crystal & space group & theory & result \\
\hline
InZnAu$_{2}$Sr & I-4m2 & DFT-r2SCAN & interband ε$_{2}$ at 0.5 eV 55; interband ε$_{2}$ at 0.75 eV 30; interband ε$_{2}$ at 1 eV 34; interband ε$_{2}$ at 1.25 eV 22; interband ε$_{2}$ at 1.5 eV 19; interband ε$_{2}$ at 2 eV 15 \\
GaTa$_{3}$N & Cmcm & DFT-r2SCAN & interband ε$_{2}$ at 0.5 eV 50; interband ε$_{2}$ at 0.75 eV 40; interband ε$_{2}$ at 1 eV 36; interband ε$_{2}$ at 1.25 eV 30; interband ε$_{2}$ at 1.5 eV 31; interband ε$_{2}$ at 2 eV 26 \\
Pt$_{2}$W & Cmcm & DFT-r2SCAN & interband ε$_{2}$ at 3 eV 32; interband ε$_{2}$ at 5 eV 12 \\
Bi$_{4}$Ir & R-3m & r2SCAN+rVV10 & interband ε$_{2}$ at 0.5 eV 36; interband ε$_{2}$ at 0.75 eV 19; interband ε$_{2}$ at 1 eV 18; interband ε$_{2}$ at 1.25 eV 16; interband ε$_{2}$ at 1.5 eV 18; interband ε$_{2}$ at 2 eV 21 \\
PdRh$_{5}$Y$_{6}$ & Cmmm & DFT-r2SCAN & interband ε$_{2}$ at 0.5 eV 83; interband ε$_{2}$ at 0.75 eV 42; interband ε$_{2}$ at 1 eV 29; interband ε$_{2}$ at 1.25 eV 22; interband ε$_{2}$ at 1.5 eV 16; interband ε$_{2}$ at 2 eV 8.7 \\
BiAg$_{5}$Pd$_{6}$ & Immm & DFT-r2SCAN & interband ε$_{2}$ at 3 eV 9.1; interband ε$_{2}$ at 5 eV 5.0 \\
Sn$_{4}$Pd$_{3}$IrBa$_{2}$ & P-4m2 & DFT-r2SCAN & interband ε$_{2}$ at 0.5 eV 55; interband ε$_{2}$ at 0.75 eV 51; interband ε$_{2}$ at 1 eV 33; interband ε$_{2}$ at 1.25 eV 27; interband ε$_{2}$ at 1.5 eV 19; interband ε$_{2}$ at 2 eV 11 \\
ZnNiCoMn & F-43m & DFT-r2SCAN & interband ε$_{2}$ at 0.5 eV 45; interband ε$_{2}$ at 0.75 eV 22; interband ε$_{2}$ at 1 eV 15; interband ε$_{2}$ at 1.25 eV 17; interband ε$_{2}$ at 1.5 eV 22; interband ε$_{2}$ at 2 eV 25 \\
Fe4RhPt & F-43m & DFT-r2SCAN & interband ε$_{2}$ at 0.5 eV 54; interband ε$_{2}$ at 0.75 eV 28; interband ε$_{2}$ at 1 eV 30; interband ε$_{2}$ at 1.25 eV 27; interband ε$_{2}$ at 1.5 eV 28; interband ε$_{2}$ at 2 eV 26 \\
RhNb$_{2}$Ti$_{5}$ & Fmm2 & DFT-r2SCAN & interband ε$_{2}$ at 0.5 eV 97; interband ε$_{2}$ at 0.75 eV 75; interband ε$_{2}$ at 1 eV 47; interband ε$_{2}$ at 1.25 eV 40; interband ε$_{2}$ at 1.5 eV 29; interband ε$_{2}$ at 2 eV 25 \\
RuO$_{2}$ (ruthenium dioxide) & Pa-3 & DFT-r2SCAN & interband ε$_{2}$ at 0.5 eV 57; interband ε$_{2}$ at 0.75 eV 47; interband ε$_{2}$ at 1 eV 32; interband ε$_{2}$ at 1.25 eV 24; interband ε$_{2}$ at 1.5 eV 19; interband ε$_{2}$ at 2 eV 7.5 \\
C11b PdZr$_{2}$ & - & DFT-r2SCAN & interband ε$_{2}$ at 0.5 eV 26; interband ε$_{2}$ at 0.75 eV 40; interband ε$_{2}$ at 1 eV 44; interband ε$_{2}$ at 1.25 eV 30; interband ε$_{2}$ at 1.5 eV 33; interband ε$_{2}$ at 2 eV 26 \\
NiY$_{6}$Se$_{5}$ & C2/m & DFT-r2SCAN & interband ε$_{2}$ at 0.5 eV 36; interband ε$_{2}$ at 0.75 eV 23; interband ε$_{2}$ at 1 eV 18; interband ε$_{2}$ at 1.25 eV 15; interband ε$_{2}$ at 1.5 eV 11; interband ε$_{2}$ at 2 eV 5.3 \\
PtRhMn$_{2}$ & P4/mmm & DFT-r2SCAN & interband ε$_{2}$ at 0.5 eV 37; interband ε$_{2}$ at 0.75 eV 29; interband ε$_{2}$ at 1 eV 24; interband ε$_{2}$ at 1.25 eV 24; interband ε$_{2}$ at 1.5 eV 25; interband ε$_{2}$ at 2 eV 41 \\
ErRuGa3 & Pm-3m & DFT-r2SCAN & interband ε$_{2}$ at 3 eV 14; interband ε$_{2}$ at 5 eV 11 \\
IrNb & Pmma & DFT-r2SCAN & interband ε$_{2}$ at 3 eV 27; interband ε$_{2}$ at 5 eV 14 \\
Sn$_{2}$Nb$_{3}$Hf$_{3}$ & R32 & DFT-r2SCAN & interband ε$_{2}$ at 3 eV 15; interband ε$_{2}$ at 5 eV 10 \\
Rh$_{2}$NiTa$_{2}$ & Cmc2$_{1}$ & DFT-r2SCAN & interband ε$_{2}$ at 0.5 eV 71; interband ε$_{2}$ at 0.75 eV 52; interband ε$_{2}$ at 1 eV 26; interband ε$_{2}$ at 1.25 eV 18; interband ε$_{2}$ at 1.5 eV 18; interband ε$_{2}$ at 2 eV 18 \\
GaRb$_{5}$As$_{2}$ & R-3m & r2SCAN+rVV10 & interband ε$_{2}$ at 0.5 eV 11; interband ε$_{2}$ at 0.75 eV 6.9; interband ε$_{2}$ at 1 eV 2.4; interband ε$_{2}$ at 1.25 eV 1.1; interband ε$_{2}$ at 1.5 eV 0.42; interband ε$_{2}$ at 2 eV 0.27 \\
Al$_{2}$Zn$_{3}$Pd$_{2}$ & C2/m & DFT-r2SCAN & interband ε$_{2}$ at 0.5 eV 33; interband ε$_{2}$ at 0.75 eV 32; interband ε$_{2}$ at 1 eV 33; interband ε$_{2}$ at 1.25 eV 30; interband ε$_{2}$ at 1.5 eV 29; interband ε$_{2}$ at 2 eV 21 \\
Rh$_{4}$Mg$_{4}$La$_{3}$ & Immm & DFT-r2SCAN & interband ε$_{2}$ at 0.5 eV 66; interband ε$_{2}$ at 0.75 eV 47; interband ε$_{2}$ at 1 eV 34; interband ε$_{2}$ at 1.25 eV 31; interband ε$_{2}$ at 1.5 eV 26; interband ε$_{2}$ at 2 eV 25 \\
InIr$_{2}$RhB & P4/mmm & DFT-r2SCAN & interband ε$_{2}$ at 3 eV 14; interband ε$_{2}$ at 5 eV 9.3 \\
TlHf$_{2}$C & P6$_{3}$/mmc & DFT-r2SCAN & interband ε$_{2}$ at 3 eV 12; interband ε$_{2}$ at 5 eV 9.0 \\
SrNiZnGa & R3m & DFT-r2SCAN & interband ε$_{2}$ at 3 eV 5.0; interband ε$_{2}$ at 5 eV 4.4 \\
Au7Zn2Ga2 & Imm2 & DFT-r2SCAN & interband ε$_{2}$ at 3 eV 7.6; interband ε$_{2}$ at 5 eV 4.5 \\
SnIrCa & P-62m & DFT-r2SCAN & interband ε$_{2}$ at 0.5 eV 74; interband ε$_{2}$ at 0.75 eV 48; interband ε$_{2}$ at 1 eV 46; interband ε$_{2}$ at 1.25 eV 29; interband ε$_{2}$ at 1.5 eV 22; interband ε$_{2}$ at 2 eV 17 \\
Hg$_{3}$MgLi$_{2}$ & P4/mmm & DFT-r2SCAN & interband ε$_{2}$ at 3 eV 3.6; interband ε$_{2}$ at 5 eV 2.1 \\
Y3Pd3In2Sn & Amm2 & DFT-r2SCAN & interband ε$_{2}$ at 0.5 eV 24; interband ε$_{2}$ at 0.75 eV 16; interband ε$_{2}$ at 1 eV 21; interband ε$_{2}$ at 1.25 eV 29; interband ε$_{2}$ at 1.5 eV 26; interband ε$_{2}$ at 2 eV 19 \\
SnGa$_{2}$In$_{2}$ & P4/mbm & DFT-r2SCAN & interband ε$_{2}$ at 3 eV 6.5; interband ε$_{2}$ at 5 eV 1.6 \\
Ga$_{12}$PtCa$_{2}$ & P4/mmm & DFT-r2SCAN & interband ε$_{2}$ at 3 eV 19; interband ε$_{2}$ at 5 eV 6.4 \\
Pd2PtAl & I4/mcm & DFT-r2SCAN & interband ε$_{2}$ at 0.5 eV 67; interband ε$_{2}$ at 0.75 eV 40; interband ε$_{2}$ at 1 eV 26; interband ε$_{2}$ at 1.25 eV 24; interband ε$_{2}$ at 1.5 eV 27; interband ε$_{2}$ at 2 eV 27 \\
W2CoPt & I4/mmm & DFT-r2SCAN & interband ε$_{2}$ at 0.5 eV 83; interband ε$_{2}$ at 0.75 eV 73; interband ε$_{2}$ at 1 eV 43; interband ε$_{2}$ at 1.25 eV 38; interband ε$_{2}$ at 1.5 eV 45; interband ε$_{2}$ at 2 eV 27 \\